Computed values

We ran ensemble Monte Carlo (on r2SCAN's valleys corrected by HSE06) on Cd2ZnTe3 in Cc and found that its percentage fall in electron velocity from its maximum on doubling the field is 33 %, its peak drift velocity vp of electrons is 1.45 10⁷ cm/s, its average electron velocity over the first 50 nm at 100 kV/cm is 4.13 10⁷ cm/s and its electron drift velocity at 100 kV/cm is 0.47 10⁷ cm/s. We ran r2SCAN+U on Cr₂GeTeO₈ in Cmmm, No. 65 and found that its calculated min. direct gap is 1.56 eV and its calculated band gap with SOC is 1.57 eV.